{"formula": "VO2F", "sg": "P2/c, #13", "xc": "r2SCAN+rVV10", "net moment [μB/atom]": 0.00}
{"formula": "CaSn", "sg": "Cmcm, #63", "case": "(010)-oriented surface", "xc": "DFT-r2SCAN", "surface energy [J/m2]": 0.44}
{"formula": "SiO2", "sg": "Pm-3m, #221", "case": "hydrogen interstitial (H_i)", "xc": "r2SCAN, against HSE06's band edges", "defect's donor level, below the conduction-band bottom [eV]": 2.87, "defect's deepest level, from the nearer band edge [eV]": 2.87, "defect's acceptor level, above the valence-band top [eV]": 4.50, "formation energy of interstitial H⁺ at the valence-band top, from H2 gas [eV]": -1.57}
{"formula": "PrPa2O6", "sg": "P-3m1, #164", "case": "(0001)-oriented surface", "xc": "DFT-r2SCAN", "work function [eV]": 2.96}
{"formula": "WN2", "sg": "P63/mmc, #194", "xc": "DFT-HSE06", "net moment [μB/atom]": 0.00}
{"formula": "KNiAlH6", "sg": "Imma, #74", "xc": "DFT-r2SCAN", "largest atomic moment [μB]": 0.94, "magnetisation [T]": 0.00, "lead of parallel spins over the best other order [meV per magnetic atom]": -158}
{"formula": "HfAs2O7", "sg": "Cc, #9", "xc": "DFT-r2SCAN", "density [g/cm³]": 4.99, "cohesive energy [eV/atom]": 5.18}
{"formula": "YAgO2", "sg": "R-3m, #166", "xc": "DFT-HSE06", "calculated least direct gap [eV]": 4.36}
{"formula": "La3MgAlO7", "sg": "P63, #173", "xc": "r2SCAN+U", "net moment [μB/atom]": 0.00}
{"formula": "CuVO2", "sg": "C2/m, #12", "xc": "r2SCAN+U", "calculated band gap [eV]": 0.59}
{"formula": "RbAl6O2N5", "sg": "P-4m2", "case": "(001) surface", "xc": "r2SCAN+rVV10", "surface energy [J/m2]": 0.59}
{"formula": "IrAsTe", "sg": "P213, #198", "case": "(100)-oriented surface", "xc": "r2SCAN+rVV10", "ionization energy [eV]": 5.08}
{"formula": "YPt5Al", "sg": "P4/mmm, #123", "case": "(113)-oriented surface", "xc": "DFT-r2SCAN", "surface energy [J/m2]": 1.73}
{"formula": "Zr2FeCo5B2", "sg": "P4/mbm, #127", "xc": "DFT-r2SCAN", "energy of formation [eV/atom]": -0.39}
{"formula": "Cs15Na5CoMo9O40", "sg": "P1, #1", "xc": "r2SCAN+U", "remark": "the magnetic order is undecided", "net moment [μB/atom]": 0.01}
{"formula": "Rb2TiO3", "sg": "C2/m", "xc": "DFT-r2SCAN", "density [g/cm³]": 3.64, "energy above competing phases [meV/atom]": 67, "cohesive energy [eV/atom]": 5.01}
{"formula": "Co2GaGe", "sg": "Pmn21, #31", "case": "(011)-oriented surface", "xc": "RPBE", "adsorption energy of H by RPBE [eV]": -0.43}
{"formula": "PtIn", "sg": "P63/mmc", "xc": "DFT-r2SCAN", "volume [Å³/atom]": 20.3}
{"formula": "Ti2V2AlC3 MAX phase", "xc": "DFT-r2SCAN", "density [g/cm³]": 4.89, "energy above competing phases [meV/atom]": -5, "cohesive energy [eV/atom]": 6.44, "states at Fermi level [per eV per atom]": 0.32}
{"formula": "Cs2Pt", "sg": "P63/mmc, #194", "xc": "HSE06+D3", "energy of formation [eV/atom]": 0.19}
{"formula": "La3CSb", "sg": "P63/mmc, #194", "case": "(10-10)-oriented surface", "xc": "DFT-r2SCAN", "work function [eV]": 2.98}
{"formula": "Zn2InAlAs2S2", "sg": "P21, #4", "case": "(111)-oriented surface", "xc": "DFT-r2SCAN", "surface energy [J/m2]": 0.58}
{"formula": "Be18Zr19Te18", "sg": "Pmm2, #25", "xc": "r2SCAN+rVV10", "net moment [μB/atom]": 0.00}
{"formula": "PrCo2Ge2", "sg": "I4/mmm, #139", "xc": "DFT-r2SCAN", "bulk modulus [GPa]": 111}